Computed values

1. CaHfO$_2$S in P4/mmm: GGA-PBEsol (remark: doubtful) hole effective mass (harmonic mean over directions) 1.570 m₀